r2SCAN ΔSCF on r2SCAN+rVV10 geometries predicts that a surface Cu atom (bonded to H and 9 Cu; level with the adsorbate-free surface's top heavy atom; one of 3 alike) beside reacted SiH3(OH) (split into H3OSi (on Cu) and H (on Cu)) on adsorbate-free Cu(111) (θ = 1.14 nm⁻²) (remark: its lab check passed, but had no case like this; other products may be lower) has a core-level Cu 2p3/2 binding energy (from the Fermi level, calibrated to one measured line) of 932.68 eV, a core-level Cu 2p3/2 binding-energy shift (relative to the substrate's own line) of -0.12 eV, an initial-state part of the Cu 2p3/2 shift (relative to the substrate's own line) of -0.19 eV and a final-state (screening) part of the Cu 2p3/2 shift (relative to the substrate's own line) of 0.07 eV.